DFT results

SrLaAgSe₃ [C2/m, #12], biaxial ε∥ = -0.75%, (010) plane by DFT-PBEsol -> ΔE vs. the undeformed cell 0.782 meV/atom, mean in-plane stress (negative in compression) -0.606 GPa
BaCoCu₂ [R-3m, #166] by r2SCAN+rVV10 -> E_form 0.17 eV atom⁻¹
PtCo₃Al₄ [P4/mmm, #123] by rSCAN -> average DOS within approximately ±0.2 eV of the Fermi level 0.290 states/eV per atom
C2H12B2N2 [P21/c] by r2SCAN+rVV10 (remark: doubtful) -> electron band mass 1.26 m₀
Ni₃C (trinickel carbide) [P6₃22, #182] by DFT-r2SCAN -> single-crystal elastic constant C33 320.2 GPa, single-crystal elastic constant C44 102.1 GPa, Poisson's ratio νH in the Hill approximation 0.344, longitudinal acoustic velocity (polycrystalline average) 6.457 km/s, aggregate shear-wave velocity VS 3.152 km/s, Debye temperature (elastic) 496.9 K
Ti₂NbCo₄Ge₄ [Immm, #71], +1.5% (010) biaxial strain, out-of-plane dimension fixed by DFT-r2SCAN -> average DOS within approximately ±0.4 eV of the Fermi level 0.710 states/eV per atom, ΔE vs. the undeformed cell 8.032 meV/atom, mean in-plane stress (negative in compression) 6.269 GPa
ZrTiN₂ [Cm, #8] by mBEEF -> average DOS within approximately ±0.4 eV of the Fermi level 0.393 states/eV per atom
RbTlAu₂I₄ [I222, #23] by LC-ωPBE -> average volume per atom 40.9 Å³ per atom
CdHfF6 [P4/mmm], P4/mmm order with 67% unlike pairs by PET-OMAD-S (machine-learned potential) -> energy difference ΔE with respect to the Fm-3m ordered configuration 56.34 meV/atom
Hf₄MgGaN₂ [P-6m2, #187] by DFT-r2SCAN -> average DOS within approximately ±0.2 eV of the Fermi level 0.401 states/eV per atom
Sc3FeIn [Pm-3m], on the lattice of La3FeIn by r2SCAN-L -> magnetic moment per atom 0.04 Bohr magnetons per atom
Ni₃Co [P6₃/mmc, #194] by HISS -> theoretical band gap Eg 0.00 eV